{"formula": "CuAl₂Si", "sg": "P6₃/mmc, hexagonal", "xc": "PBEsol", "frequency of the lowest Γ-point optical mode (negative values denote imaginary frequencies) [cm⁻¹]": -51.75}
{"formula": "ordered Cd₀.₅Hg₀.₂₅Zn₀.₂₅S", "sg": "R3m, rhombohedral", "xc": "HSE06", "average volume per atom [A^3/atom]": 24.2}
{"formula": "hexagonal Pd2Ge", "sg": "P-62m", "xc": "PBEsol", "remark": "without LO-TO splitting", "highest-frequency Γ mode without LO–TO splitting [cm⁻¹]": 241}
{"formula": "BaRhSi2", "sg": "R-3m", "xc": "SOGGA11", "E_f [eV atom⁻¹]": -0.66}
{"formula": "Y₃Ir₂Au", "sg": "P4/mmm, tetragonal", "xc": "MACE-MPA-0 (machine-learned potential)", "bulk modulus K [GPa]": 108}
{"formula": "ordered Rb₀.₅K₀.₅ZnAs", "sg": "P-3m1, trigonal", "xc": "PBEsol", "orientationally averaged effective hole mass (harmonic average) [m_0]": 0.075, "G_VRH [GPa]": 24.64, "Young's modulus E in the Hill approximation [GPa]": 60.03, "C11 [GPa]": 104.7, "C12 [GPa]": 31.48}
{"formula": "MgTe", "sg": "C2/m, monoclinic", "xc": "AFQMC", "E_coh per atom [eV atom⁻¹]": 2.974, "experiment": "MgTe (phase not stated): cohesive energy 132 kcal/mol (four-coordinate structure)"}
{"formula": "SrYPt2", "sg": "Amm2", "xc": "HSE06", "remark": "doubtful: it includes the strain energy of another functional's geometry", "E_f [eV atom⁻¹]": -1.05}